With r2SCAN meta-GGA, we obtain for Ca₂Sc₂CBi₂ [I4/mmm, No. 139] a volume per atom of 24.4 Å3/atom.